First-principles data

PBEsol + a Boltzmann size-effect model gives C14 YOs2 (space group P63/mmc) (averaged over orientations, single crystal with fully diffuse surfaces) (remark: not checked against measurements; its bulk resistivity comes from a calculation that missed its lab check; the phonons aren't converged; the lattice has imaginary phonons at 295 K in one or more functionals; the mean free path is too short for Boltzmann transport to be reliable) an electrical resistivity as a 5 nm thin film at 295 K of 84.6 μΩ-cm, an electrical resistivity as a 10 nm thin film at 295 K of 78.8 μΩ-cm, an electrical resistivity as a 20 nm thin film at 295 K of 76.1 μΩ-cm and an electrical resistivity as a 50 nm thin film at 295 K of 74.5 μΩ-cm.

r2SCAN + a Boltzmann size-effect model predicts that WPt2 (space group Immm, #71) (monocrystalline with (010) top facet, current flow along [100], zero surface specularity) (remark: not checked against measurements; its bulk resistivity comes from a calculation that missed its lab check) has an electrical resistivity as a 5 nm thin film at 295 K of 13.2 μΩ-cm, an electrical resistivity as a 10 nm thin film at 295 K of 11.0 μΩ-cm and an electrical resistivity as a 20 nm thin film at 295 K of 9.88 μΩ-cm.

r2SCAN + a Boltzmann size-effect model predicts that alpha-WB (monocrystalline with (001) top facet, current flow along [100], zero surface specularity) (remark: not checked against measurements; its bulk resistivity comes from a calculation that missed its lab check) has an electrical resistivity as a 5 nm thin film at 295 K of 20.1 μΩ-cm, an electrical resistivity as a 10 nm thin film at 295 K of 16.8 μΩ-cm and an electrical resistivity as a 20 nm thin film at 295 K of 14.9 μΩ-cm.

RPBE + a Boltzmann size-effect model gives Lu2Au2In (space group P4/mbm, #127) ((110) single crystal, in-plane transport perpendicular to [001], fully diffuse surface scattering (p = 0)) (remark: not checked against measurements; its bulk resistivity comes from a calculation that missed its lab check; the phonons aren't converged; the lattice has imaginary phonons at 295 K in one or more functionals) an electrical resistivity as a 5 nm thin film at 295 K of 80.0 μΩ-cm, an electrical resistivity as a 10 nm thin film at 295 K of 68.8 μΩ-cm and an electrical resistivity as a 20 nm thin film at 295 K of 62.0 μΩ-cm.